DFT results

Crystal & System & Theory & Remark & (0/-) acceptor level below the conduction band [eV] & (-/2-) double acceptor level below the conduction band [eV] & (0/2-) transition level above the valence band [eV] & (0/-) acceptor level above the valence band [eV] & (-/2-) double acceptor level above the valence band [eV] \\
\hline
a-InGaZnO$_{4}$ with interstitial O & at a site where it rests at charge 0 as a peroxide ion, with O bonded to Ga at 1.99 Å, Zn at 2.06 Å, In at 2.30 Å, and O bonded to Zn at 1.99 Å, Zn at 2.20 Å & HSE06 (relaxed in HSE06) & a learned potential made the glass; not checked against measurements, and a related check on crystals missed; one site in one model & 1.12 & 1.58 & 1.05 & 1.28 & 0.82 \\